Calculated properties

PBE+SOC run on Al2PAs (R3m) finished: mean electron effective mass = 0.32 electron masses
DFT-PBEsol run on orthorhombic ZnSnPAs (I2₁2₁2₁) finished: mean electron effective mass = 0.03 electron masses
MS2 run on Ge2COS (Cc), -1.5% biaxial strain in the (001) plane finished: mean electron effective mass = 0.36 electron masses
PW91 run on LuScSi2O7 (C2) finished: mean electron effective mass = 2.33 electron masses
DFT-r2SCAN run on orthorhombic ScPb₂NbO₆ (Pmm2), ε_[010] = -0.8%, uniaxial (remark: doubtful) finished: mean electron effective mass = 0.96 electron masses
DFT-PBEsol run on BaPbTi2O6 (Pmm2) (remark: doubtful) finished: mean electron effective mass = 0.68 electron masses
DFT (LDA) run on orthorhombic PZT 50/50 (Pmm2), uniaxial [001] strain of +2%, laterally clamped finished: mean electron effective mass = 0.32 electron masses
vdW-DF-cx run on cubic K₃LaCl₆ (Fm3̄m) finished: mean electron effective mass = 0.50 electron masses
DFT-PBE run on monoclinic LuAlTa₂O₈ (P2) finished: mean electron effective mass = 2.42 electron masses
DFT-PBEsol run on cubic ScGe₂TaO₆ (Fm3̄m) finished: mean electron effective mass = 0.28 electron masses
DFT-PBEsol run on trigonal TiSiC₂ (P3m1), +3% equibiaxial strain in (0001) finished: mean electron effective mass = 0.82 electron masses
r2SCAN+rVV10 run on Cu2BrI (R3m) finished: mean electron effective mass = 0.19 electron masses